Calculated properties

compound  system  functional  TS bond length of the O–H bond that is cleaved [Å]  lower-bound estimate of the transition structure's imaginary frequency [cm-1]
unpassivated Mo(110) surface  reaction OH* → O* + H* (ligand's decomposition on a metal; following H2O → OH* + H), A = 1.12 nm² per surface cell  r²SCAN+rVV10  1.16  1120